{"formula": "a free-standing (-111) film of 3 cation layers cut from monoclinic (P21/c) HfO2", "case": "with 4 × (O replaced by 2 F) on each face per 44 Å² cell", "xc": "r²SCAN+rVV10", "remark": "not checked against measurements", "avg. bond length of surface F (bound to 1 cation) [angstrom]": 1.88, "mean Bader charge on surface fluorine atoms coordinated to 1 cation [e]": -0.65, "⟨d_M–F⟩ for surface μ_2-F [angstrom]": 2.14, "average Bader charge of surface F_2c [e]": -0.72, "⟨d_M–F⟩ for surface μ_3-F [angstrom]": 2.23, "average Bader charge of surface F_3c [e]": -0.78}
{"formula": "freestanding 6-cation-layer (001) slab cleaved from bulk C2/m β-Ga2O3", "case": "2×1 slab with HF adsorbed on both sides, 2 per 37 Å² on each, indexed to a 12.2 × 3.0 × 5.8 Å cell", "xc": "r²SCAN+rVV10", "remark": "not checked against measurements", "avg. bond length of surface F (bound to 1 cation) [angstrom]": 1.78, "mean Bader charge on surface fluorine atoms coordinated to 1 cation [e]": -0.74, "⟨d_M–O⟩ for surface μ_3-O [angstrom]": 1.86, "average Bader charge of surface O_3c [e]": -1.28, "⟨d_M–O⟩ for surface μ_4-O [angstrom]": 2.01, "average Bader charge of surface O_4c [e]": -1.32}
{"formula": "vacuum-separated Hf0.5Zr0.5O2 (011) slab containing 8 cation layers and constructed from the monoclinic structure (space group P21/c)", "case": "alternating Hf and Zr planes, 2 O per surface per 38 Å² cell replaced by 2 F each", "xc": "r²SCAN+rVV10", "remark": "not checked against measurements", "avg. bond length of surface F (bound to 1 cation) [angstrom]": 1.89, "mean Bader charge on surface fluorine atoms coordinated to 1 cation [e]": -0.66, "⟨d_M–F⟩ for surface μ_2-F [angstrom]": 2.10, "average Bader charge of surface F_2c [e]": -0.74, "⟨d_M–F⟩ for surface μ_3-F [angstrom]": 2.25, "average Bader charge of surface F_3c [e]": -0.79}
{"formula": "unsupported ultrathin film of rutile-phase GeO2 (P42/mnm) consisting of 4 cation planes parallel to (110)", "case": "2×1 cell, with 2 × (O replaced by 2 F) on each face per 36 Å² cell", "xc": "r²SCAN+rVV10", "remark": "not checked against measurements", "avg. bond length of surface F (bound to 1 cation) [angstrom]": 1.72, "mean Bader charge on surface fluorine atoms coordinated to 1 cation [e]": -0.69, "⟨d_M–F⟩ for surface μ_2-F [angstrom]": 1.92, "average Bader charge of surface F_2c [e]": -0.70, "⟨d_M–O⟩ for surface μ_3-O [angstrom]": 1.89, "average Bader charge of surface O_3c [e]": -1.28}